DFT results

DFT (r2SCAN) predicts that Ca2Ga2Se2S3 in P-3m1 has a calculated density of 3.54 g cm⁻³, a signed distance to the hull of all other phases (positive above) of 29 meV/atom and an atomization energy per atom of 4.13 eV atom⁻¹.
DFT (r2SCAN) predicts that Ta4Mo3Fe in Pmmm has a calculated density of 13.75 g cm⁻³, a signed distance to the hull of all other phases (positive above) of 29 meV/atom, an atomization energy per atom of 6.82 eV atom⁻¹ and a total density of states (TDOS) at E_F of 0.53 per eV per atom.
DFT (r2SCAN) predicts that MoPt2-type VNi2 has a calculated density of 8.39 g cm⁻³, a signed distance to the hull of all other phases (positive above) of -10 meV/atom, an atomization energy per atom of 4.88 eV atom⁻¹ and a total density of states (TDOS) at E_F of 0.82 per eV per atom.
DFT (r2SCAN) gives LiSnS2 in R-3m a calculated density of 4.05 g cm⁻³, a signed distance to the hull of all other phases (positive above) of 97 meV/atom, an atomization energy per atom of 3.50 eV atom⁻¹ and a total density of states (TDOS) at E_F of 0.35 per eV per atom.
DFT (r2SCAN) predicts that NbGe2 in I4/mmm has a calculated density of 8.11 g cm⁻³, a signed distance to the hull of all other phases (positive above) of 85 meV/atom, an atomization energy per atom of 4.97 eV atom⁻¹ and a total density of states (TDOS) at E_F of 0.29 per eV per atom. As measured, NbGe2 (CrSi2 type, P6222) has a density of 8.2 g/cm³ (x-ray density).
r2SCAN+U gives monoclinic NiTeO4 in P21/c a calculated density of 6.29 g cm⁻³ and a signed distance to the hull of all other phases (positive above) of -55 meV/atom.
DFT (r2SCAN) predicts that hexagonal scandium selenite in P63/m has a calculated density of 3.51 g cm⁻³, a signed distance to the hull of all other phases (positive above) of -32 meV/atom and an atomization energy per atom of 4.88 eV atom⁻¹.
DFT (r2SCAN) predicts that orthorhombic CaPtGa in Pnma has a calculated density of 8.52 g cm⁻³, a signed distance to the hull of all other phases (positive above) of -25 meV/atom, an atomization energy per atom of 4.52 eV atom⁻¹ and a total density of states (TDOS) at E_F of 0.55 per eV per atom.
DFT (r2SCAN) gives tetragonal Mg2CrIr5B2 in P4/mbm a calculated density of 13.90 g cm⁻³, a signed distance to the hull of all other phases (positive above) of -12 meV/atom, an atomization energy per atom of 5.96 eV atom⁻¹ and a total density of states (TDOS) at E_F of 0.20 per eV per atom.
DFT (r2SCAN) predicts that YF3 in P-3c1 has a calculated density of 5.28 g cm⁻³, a signed distance to the hull of all other phases (positive above) of 27 meV/atom and an atomization energy per atom of 6.15 eV atom⁻¹. When YF3 (Pnma) is measured, the cohesive energy is 6.14 eV per atom (heats of formation). When YF3 (orthorhombic YF3 type, Pnma) is measured, the density is 5.069 g/cm³ (X-ray density, X-ray diffraction).
DFT (r2SCAN) predicts that orthorhombic RbFe2Te3 in Cmcm has a calculated density of 4.88 g cm⁻³, a signed distance to the hull of all other phases (positive above) of -22 meV/atom and an atomization energy per atom of 3.32 eV atom⁻¹.
DFT (r2SCAN) predicts that tetragonal zirconium orthosilicate in I41/amd has a calculated density of 4.63 g cm⁻³, a signed distance to the hull of all other phases (positive above) of -40 meV/atom and an atomization energy per atom of 7.04 eV atom⁻¹. Experimentally, ZrSiO4 (I41/amd) has a density of 4.65 g/cm³ (zircon, specific gravity).
DFT (r2SCAN) predicts that orthorhombic Nb12Sn3Sb in Pmmm has a calculated density of 8.89 g cm⁻³, a signed distance to the hull of all other phases (positive above) of 1 meV/atom, an atomization energy per atom of 5.85 eV atom⁻¹ and a total density of states (TDOS) at E_F of 1.43 per eV per atom.
DFT (r2SCAN) gives tetragonal MgHgSn2P4 in I-4 a calculated density of 4.83 g cm⁻³, a signed distance to the hull of all other phases (positive above) of 36 meV/atom and an atomization energy per atom of 2.99 eV atom⁻¹.
DFT (r2SCAN) predicts that WAl in Pm-3m has a calculated density of 11.58 g cm⁻³, a signed distance to the hull of all other phases (positive above) of 505 meV/atom, an atomization energy per atom of 5.42 eV atom⁻¹ and a total density of states (TDOS) at E_F of 1.12 per eV per atom.
r2SCAN+rVV10 predicts that tetragonal Ta2Cu in I4/mcm has a calculated density of 14.99 g cm⁻³, a signed distance to the hull of all other phases (positive above) of 29 meV/atom, an atomization energy per atom of 6.91 eV atom⁻¹ and a total density of states (TDOS) at E_F of 0.61 per eV per atom.